Computed values

GGA-PBEsol gives AuBaBiCa (F4̄3m, cubic) a lowest optical phonon frequency at Γ (imaginary shown as negative) of 36.84 cm^-1 and an optical birefringence (extraordinary minus ordinary) of 0.000.